Simulation summary

Ti2Hf3CN4 [P-6m2] was studied in MS-PBEl, where its ΔE_f equals -1.06 eV per atom.
Within DFT (PBEsol), Pt2AuLi3 [P4/mmm, tetragonal] (3 GPa) is found to have an average volume per atom of 13.3 A^3/atom.